Calculated properties

C6H7NO3 [P21/m], at 6 GPa by rVV10 (remark: doubtful: two programs disagree under rVV10) -> electron effective mass 2.88 m₀
C6H5I2N [P2_12_12_1], under biaxial strain of -1% in the (010) plane by HSE06+D3(BJ) (remark: doubtful) -> electron effective mass 2.38 m₀
Ca2ScBiO6 [R-3] by WC -> electron effective mass 0.78 m₀
CaSbSe3 [R-3], on the lattice of CaSbS3 by N12 -> electron effective mass 0.57 m₀
BSb [P4_2/mnm], under +3.6% shear between [110] and [001] by TASK (remark: doubtful) -> electron effective mass 0.36 m₀
weberite-type La3TaO7 [Cmcm] by r2SCAN (remark: doubtful) -> electron effective mass 1.64 m₀
MnBa2P2O8 [C2/m], (001) biaxial strain, ε∥ = +1.6%, ε⊥ = 0 by r2SCAN -> electron effective mass 1.24 m₀
Rb2SeBr6 [Fm-3m], fixed Rb2SeCl6 cell by LDA -> electron effective mass 0.28 m₀